According to HSE06 on r²SCAN geometries, a Zn atom (bonded to 4 O; 3.76 Å from the defect) at an O vacancy with one H 4.6 Å away (charge -1; as H on metal; the missing O was bonded to 3 In and 1 Zn; the metals nearest to the vacant site are In at 1.7 Å, In at 2.3 Å, In at 2.5 Å, In at 2.5 Å and Zn at 3.5 Å) in non-crystalline In-Zn oxide of metal composition In:Zn = 1:1 (remark: such values missed their lab check; a learned potential made the glass; it may ionize in a larger cell; metals trap two of the electrons, and in HSE06 such forms are almost never as stable as charge +1) has a nuclear quadrupole coupling constant C_Q of ⁶⁷Zn of 26.0 MHz.

According to r²SCAN+rVV10, H-covered Rh(100) at a coverage of 10.5 H atoms/nm², starting from the clean surface (1.15 nm² surface cell) (remark: its electronic state is in doubt; r2SCAN+rVV10's magnetism here may be an artefact) has a mean QTAIM (Bader) atomic charge in the starting surface, surface Rh subsequently bonded to 2 added H of -0.04 e, a mean atoms-in-molecules (AIM) Bader charge after the modification for surface Rh having 2 added H in its coordination shell of 0.11 e, an initial mean bond distance to back-bonded Rh neighbors, intact bonds, for surface Rh that takes up 2 added H of 2.650 Å and an average length of the unbroken Rh–Rh back bonds after surface modification, for surface Rh atoms with 2 added H attached of 2.666 Å.

At the r2SCAN level, Be solute atom in the [001]-tilt Σ5 (210) symmetric grain boundary of bcc Mo (energetically preferred site, 0.89 nm² of boundary area per solute atom) shows a shortest Be–Mo interatomic distance involving the solute of 2.42 Å, a Bader partial charge of the Be impurity atom of 1.17 e and a Voronoi volume V$_V$ of solute Be of 12.2 Å^3.

According to RPBE on r²SCAN geometries, yttrium diffusion by exchange with a vacancy in TiRu (Pm-3m) (from substitutional Y on the Ru sublattice plus an Ru vacancy, the most stable pair having Y on an Ti site) (remark: the same calculation in r2SCAN missed its lab check; a structure wasn't relaxed in its final electronic state; may not be converged with the cell's size; an upper bound) has an extrinsic diffusion activation energy (fixed vacancy concentration) of 3.06 eV.

At the rev-vdW-DF2 level, atomic Ni adsorbed on Al/Ni-terminated NiAl(110) precovered with 4.3 Al(CH3) per nm² (surface cell area 0.94 nm²) shows a q$_{ads}$ (Bader) of -2.47 e, a work function change upon adsorption, ΔΦ of 0.31 eV and a maximum harmonic vibrational wavenumber of the adsorbate of 214 cm^-1.

At the RPBE level, Re on Ni's site next to a vacancy of Ni in Ni (Fm-3m) (in the lowest form on its migration path) shows an on-site magnetic moment of the solute of 0.1 Bohr magnetons and a change in total magnetic moment due to the defect of -2.9 Bohr magnetons.

According to rev-vdW-DF2, the band of the antisymmetric C-H stretch of CH2 bonded to C and Si (mixed with the antisymmetric C-H stretch of CH2 bonded to two C; one mode per cell) at the reacting site after the step O-H* + O-Si(nPr)Cl2* → (O)2Si(nPr)Cl* + HCl (earlier: Si(nPr)Cl3 binds at O-H and loses Cl as HCl) on a-SiO$_2$ with 4.1 surface OH sites per nm² (cell area 1.5 nm²) (remark: such values missed their lab check in r2SCAN+rVV10; one small patch, and a learned potential made the glass; the product may have lower forms) has a harmonic wavenumber of 2955 cm^-1.

According to r²SCAN-D4/SMD//B3LYP-D4 with no outer waters, the aqueous conversion of [Ba(NO3)(H2O)8]⁺ (capped square antiprismatic, singlet, ligand bound by 1 O) to [Ba(NO3)(H2O)7]⁺ (capped square antiprismatic, singlet, ligand bound by 2 O) (balanced by liquid water; ligand, in any protonation state: nitrate) (remark: not checked against measurements) has a ΔG⦵ at 25 °C of -11.0 kJ/mol.